Hf(OiPr)4 adsorbed on Ru(0001), with a quarter layer of O in hcp hollows (2×2), coverage 0.57 per nm², intact by r2SCAN+rVV10 -> net Bader charge on the adsorbate 0.15 e, work function change on adsorption -1.05 eV
H₂ on CH₂CHCH₂/Mo(110) at a precoverage of 1.8 CH₂CHCH₂/nm², 1.12 nm² cell by rev-vdW-DF2 -> net Bader charge on the adsorbate -0.17 e, work function change on adsorption -0.09 eV, highest harmonic wavenumber of the adsorbate 2523 cm-1
TaCl5 adsorbed on dried amorphous SiO2, with strained, exposed Si and 1.4 free OH per nm², coverage 0.69 per nm², intact by r2SCAN+rVV10 (remark: one small patch, and a learned potential made the glass; the surface is metastable, as it has a lower form; at best metastable, as a reacted form is lower in r2SCAN+rVV10; a bond of the surface opens) -> net Bader charge on the adsorbate -0.20 e, vacuum level shift on adsorption 1.57 eV
NH3 adsorbed on Rh(111) precovered with 6.0 NH per nm², 1.01 nm² cell by rev-vdW-DF2 -> net Bader charge on the adsorbate 0.14 e, work function change on adsorption -0.54 eV, highest harmonic wavenumber of the adsorbate 3443 cm-1